Calculated properties

Within DFT (PBEsol), Co substituting for Fe in FeRhNi6 (P4/mmm) (1 in 4) is found to have an energy of substitution of 0.31 eV. Within HISS, the (100) surface plane of SrTe3 (P-421m, tetragonal) (15.5 Å thick layer) is found to have a calculated smallest valence-to-conduction band gap at the same k-point of 1.788 eV. The (10-10) surface plane of AlSb2Y6 (P-62m, hexagonal) (14.1 Å thick layer) was studied in HSEsol, where its calculated electronic band gap equals 0.00 eV. The point defect P_{C} in CV2 (P-3m1, trigonal) (site fraction 1/9) was studied in DFT (LDA) (remark: doubtful: it includes the strain energy of another functional's geometry), where its energy of substitution equals 1.74 eV. Within PBEsol+DMFT, the neutral point defect Pt_{Fe} (14-fold site) in FeNiPt (P4mm, tetragonal) (periodic cell with 24 atoms) is found to have a maximum dynamically screened moment of a d shell in the paramagnetic state of 2.554 μB and a largest unscreened (instantaneous) d-shell local moment of 2.788 μB. The neutral point defect V_{Pd} in Ge2Hf3Pd4Si2 (C2/m, monoclinic) (periodic cell with 33 atoms) was studied in OFR2, where its electronic density of states near the Fermi level (within about 0.4 eV) equals 0.342 states/eV per atom. Within HISS, the (001) surface plane of Li2O (P42/mnm, tetragonal) (9.2 Å thick layer) is found to have an electron affinity (EA) of 1.24 eV. The (001) surface plane of Ru6Ta5Zr (P2/m, monoclinic) (20.4 Å thick layer) was studied in hybrid DFT (HSE06) (remark: doubtful: it includes the strain energy of another functional's geometry), where its surface energy equals 2.40 J m⁻². Within hybrid DFT (HSE06), Ag2AlF5 (Immm) is found to have a V/N of 13.7 Å³/atom. The (100) surface plane of TiV3 (P4/nmm, tetragonal) (4.5 Å thick layer) was studied in DFT (r2SCAN), where its surface energy equals 2.34 J m⁻². The neutral point defect C_{i} in Al2Fe3Ti (P4/mmm, tetragonal) (periodic cell with 24 atoms) was studied in DFT (PBEsol), where its maximum atomic displacement in the host lattice equals 0.228 angstrom. Within rMS-RPBEl, Br3ClCs2F2Ge (Fmm2, orthorhombic) (remark: doubtful: it includes the strain energy of another functional's geometry) is found to have a mixing energy relative to Cs2GeF2Cl4 and Cs2GeF2Br4 in the I4/mmm structure of 1.024 meV per atom. A nanosheet of HHgI (P1, triclinic) (number of layers: 1) was studied in rev-vdW-DF2 (remark: doubtful), where its directional harmonic mean hole mass ⟨1/mh*⟩⁻¹ equals 3.195 mₑ. Within DFT (r2SCAN), the (11-20) surface plane of Cd4HgS4Se (R3m, rhombohedral) (4.2 Å thick layer) is found to have a surface energy of 0.33 J m⁻². The neutral point defect V_{K} in Bi2KMg2Na (P4mm, tetragonal) (24-atom host supercell, chemical potentials taken from the elemental phases) was studied in MS0 (remark: doubtful: it includes the strain energy of another functional's geometry), where its formation enthalpy equals 1.74 eV. Within hybrid DFT (HSE06), the point defect As_{P} (site 1 of 2) in NaP2S6Sb (P21, monoclinic) (site fraction 1/8) is found to have a calculated maximum gap around the Fermi energy of 3.079 eV and a calculated occupied-unoccupied gap of 3.079 eV.